Pd6AlSb in P4/mmm by N12 -> average DOS within approximately ±0.4 eV of the Fermi level 0.456 states/eV per atom
Co4NiCu in P3m1 by PBEsol+DMFT -> calculated band gap 0.00 eV
Cu3Li in Pm-3m by DFT (LDA) (remark: doubtful) -> Fermi velocity averaged over the Fermi surface 7.784 10⁵ m/s
FePtAgCu in I-4m2 by MACE-MPA-0 (machine-learned potential) -> mean atomic volume 14.4 A^3/atom